First-principles data

HSE06+D3(BJ) gives Bi_Te (site 4 of 4) in monoclinic Ga8 S3 Se1 Te4 in Pm, #6 (site fraction 1/8) (remark: doubtful) a ΔE_sub of 1.66 eV.
r2SCAN predicts that neutral Te_i in tetragonal Cu6 Nb1 Te8 W1 in P-4m2, #115 (32-atom cell, μi = μi(pure element)) has a ΔEf of 2.24 eV.
PBEsol+DMFT gives orthorhombic Ni6 Pd1 Pt5 in Immm, #71 a largest long-lived d-shell local moment in the paramagnetic state of 0.368 μB, a largest instantaneous d-shell magnetic moment of 1.067 μB and a quasiparticle mass renormalization of 1.736.
HSE06 predicts that a (10-11) surface slab of Fe3 Ge1 Sn1 (ca. 8 Å thick, in the ordered crystal's own setting) has a total magnetic moment per atom of 1.60 Bohr magnetons per atom.
BEEF-vdW gives neutral Ge_Rh in orthorhombic Ge1 La5 Rh2 in Fmmm, #69 (simulation box of 32 atoms) an electronic DOS in a window of about ±0.4 eV centered on the Fermi energy of 0.969 states/eV per atom.
r2SCAN gives the (110) surface of TiNbCN in I41md (6.1 Å film) a surface energy σ of 3.13 J/m^2.
r2SCAN gives Fe substituting for Cr (12-fold site) in Cr23C6 in Fm-3m (1 in 23) an electronic DOS in a window of about ±0.4 eV centered on the Fermi energy of 0.757 states/eV per atom.
r2SCAN+rVV10 predicts that SnPbGeBr6 in P312 has a mass density of 4.932 g/cm3, a mean nearest-neighbor separation of 2.872 Å, a cell length a of 7.321 Å, a length of lattice vector c of 6.368 Å, a mean bond length at the Pb site for 6-fold coordination of 3.032 Å and a mean bond length at the Sn site for 6-fold coordination of 2.992 Å.
r2SCAN-L gives LaBi3In4O12 in Pm an electron effective mass m* of 1.00 m_0.
SevenNet-0 (machine-learned potential) gives monoclinic Cl6 Mg1 Mn1 Rb1 in C2, #5 (remark: doubtful) a min. optical phonon freq. at Γ (imag. as negative) of 55.48 cm-1.
PBEsol predicts that neutral Sb_Ga (site 5 of 8) in monoclinic As4 Ga8 P1 Sb3 in Cm, #8 (32-atom cell, μi = μi(pure element)) has a ΔEf of 1.79 eV.
HSE06 gives Cu_Cr in beta-Cr2N in P-31m, #162 (site fraction 1/18) an electronic DOS in a window of about ±0.4 eV centered on the Fermi energy of 0.553 states/eV per atom.
PBEsol gives neutral V_Ge (next to 4 Si) in trigonal C2 Ge3 Si7 in P3m1, #156 (simulation box of 48 atoms) an electronic DOS in a window of about ±0.4 eV centered on the Fermi energy of 0.173 states/eV per atom.
r2SCAN predicts that tetragonal Am1 Br1 O1 in P4/nmm, #129 has a maximum spin magnetic moment on a single atom of 5.426 μB.
HSE06 gives a neutral Pd-on-In antisite in Mg3Pd4In2 in P-3m1 (36-atom cell, from the pure elements) (remark: doubtful: it includes the strain energy of another functional's geometry) a ΔEf of 0.39 eV.
PBEsol gives the (110) surface of cubic Ni1 Sc1 in Pm-3m, #221 (slab thickness = 13.3 Å) a calculated E_gap of 0.00 eV.
r2SCAN+D3(BJ)-ATM predicts that tetragonal In2 Rh2 Sn1 in P4/mbm, #127 has an electronic DOS in a window of about ±0.4 eV centered on the Fermi energy of 0.411 states/eV per atom.
PBEsol gives HfGe in Fm-3m an atomic volume of 19.4 Å³/atom.
PBEsol predicts that monoclinic Al2 B1 Bi1 O6 in C2, #5 has a heat of formation of -2.41 eV atom⁻¹.
r2SCAN predicts that CuCoS2 in P21/m has a mass density of 4.841 g/cm3, a mean nearest-neighbor separation of 2.172 Å, a cell length a of 5.814 Å, a lattice parameter b of 3.353 Å, a length of lattice vector c of 6.850 Å and a mean bond length at the Co site for 6-fold coordination of 2.254 Å.
HISS predicts that the (11-20) surface of trigonal Ba1 Mn1 O6 Pt1 in P312, #149 (slab thickness = 10.2 Å) has a maximum spin magnetic moment on a single atom of 2.730 μB.
r2SCAN+rVV10 gives a two-dimensional crystal of orthorhombic Ag1 Cl3 Co1 in Cmc21, #36 (1 layer thick) (remark: not the ground state) a total magnetic moment per atom of 0.60 Bohr magnetons per atom.
PBEsol predicts that trigonal Si5 Sn3 in P3m1, #156 has a heat of formation of 0.17 eV atom⁻¹.
HSE06 predicts that Ba3HfSn2O9 in P-3m1 has a calculated largest energy gap near the Fermi level of 4.422 eV and a calculated highest occupied to lowest unoccupied eigenvalue gap of 4.422 eV.
HISS+SOC gives the (101) surface of tetragonal Sb1 Sc2 in P4/nmm, #129 (slab thickness = 3.7 Å) an E_vac − EF of 2.23 eV.
LDA gives the (110) surface of tetragonal Hf2 Ru1 Zn1 in P4/mmm, #123 (slab thickness = 13.6 Å) an E_vac − EF of 4.44 eV.
EV93 predicts that a two-dimensional crystal of monoclinic Pd2 S3 Se1 in Pc, #7 (1 layer thick) has a valence band maximum below the vacuum level of 4.86 eV.
vdW-DF2 gives Zr_La in cubic Ba2 Fe1 La1 O6 in Fm-3m, #225 (site fraction 1/4) a M_tot per cell of 13 μB and a maximum spin magnetic moment on a single atom of 2.662 μB.
PET-MAD-S 1.6 (machine-learned potential) predicts that the (10-11) surface of hexagonal Ag2 Au3 In3 in P63/mcm, #193 (slab thickness = 11.0 Å) has a surface energy σ of 0.79 J/m^2.
SCAN+rVV10 predicts that tetragonal Ca1 Ir2 Sn2 in P4/nmm, #129 has a calculated E_gap of 0.00 eV.
PBEsol+SOC gives the (100) surface of tetragonal B2 C1 Ho1 Rh2 in I4/mmm, #139 (slab thickness = 3.7 Å) (remark: not the ground state) a total magnetic moment per atom of 0.61 Bohr magnetons per atom.
PET-OMat-S (machine-learned potential) predicts that rhombohedral Bi4 Mg4 Pd5 in R3m, #160 has a K0 of 74 GPa.